Computed values

[DFT-PBEsol] Hf2Mo4CN5 [C2]: electronic DOS in a window of about ±0.4 eV centered on the Fermi energy = 0.351 states/eV per atom
[rVV10] 2H-niobium diselenide [#194], point defect Ca_{Nb}, sublattice concentration 1/8 (remark: doubtful: the cells may differ in a second way, such as a distortion that only some of them made, so their differences needn't come from the stated change): electronic DOS in a window of about ±0.4 eV centered on the Fermi energy = 0.682 states/eV per atom
[rVV10] HfTaSe2Te2 [#10], point defect Lu_{Hf}, sublattice concentration 1/4: electronic DOS in a window of about ±0.4 eV centered on the Fermi energy = 0.430 states/eV per atom
[DFT-PBEsol] intermetallic Ru3Ga [#194] (remark: doubtful: the average over energy may be far from the value at the Fermi level itself, and can even change the other way): electronic DOS in a window of about ±0.4 eV centered on the Fermi energy = 1.296 states/eV per atom
[rev-vdW-DF2] CaFePN [P4/nmm]: electronic DOS in a window of about ±0.4 eV centered on the Fermi energy = 0.378 states/eV per atom
[DFT-PBEsol] nickel indium telluride Ni5InTe [#123], point defect I_{Te}, sublattice concentration 1/4: electronic DOS in a window of about ±0.4 eV centered on the Fermi energy = 0.687 states/eV per atom
[MS1] Hf3ZnGa3 [C2/m]: electronic DOS in a window of about ±0.4 eV centered on the Fermi energy = 0.490 states/eV per atom
[PBEsol+SOC] magnesium indium vanadium oxide MgInVO4 [#74], point defect Cd_{In}, sublattice concentration 1/4: electronic DOS in a window of about ±0.4 eV centered on the Fermi energy = 0.428 states/eV per atom, M_tot per cell = 6.999 μB, largest local magnetic moment (spin contribution) = 1.611 μB, largest absolute orbital contribution to an atom's magnetic moment = 0.057 μB